Calculated properties

- Ni8Ge (I4/mmm), (301) surface, ending in Ni8Ge over Ni8Ge: r2SCAN work function 4.9 eV
- Ca2Ir3PdGa4 (P-4m2), (100) surface, ending in CaIr2Ga2 over CaIrPdGa2: r2SCAN work function 4.1 eV
- 2H-MoS2, P incorporated on the S sublattice: HSE06 (remark: shallow levels aren't counted) only stable charge -1 e
- wurtzite-stannite Ag2HgSnSe4, missing Se atom, site 2a at 0 0.35 0.85, in the growth that favours it most: r2SCAN+rVV10 with HSE06 band edges (remark: further charges may be stable) formation energy with Fermi level at valence band top (charge 0) 1.24 eV
- CsLiHgTe2 (cesium lithium mercury telluride) (I-4m2), N incorporated on the Te sublattice: r2SCAN+rVV10 with HSE06 band edges zero phonon line (hole capture at charge -1) 0.96 eV, relaxation energy (hole capture at charge -1) 0.57 eV, mean phonon energy (hole capture at charge -1) 17 meV, lower bound on the Huang Rhys factor (hole capture at charge -1) 34.0, classical barrier to nonradiative capture (hole capture at charge -1) 0.07 eV
- NbO2 (P21/c), (100) surface, ending in O over Nb: r2SCAN moment within spheres of topmost atoms (Nb) 0.00 μB
- Co2Mn0.5Zr0.5Sn (Fm-3m), random solid solution: r2SCAN mean nearest neighbour distances (Co–Mn) 2.63 Å, mean nearest neighbour distances (Co–Zr) 2.67 Å
- BaAgSeF (P4/nmm), N incorporated on the Se sublattice: r2SCAN with HSE06 band edges emission width at 300 K (hole capture at charge -1) 0.45 eV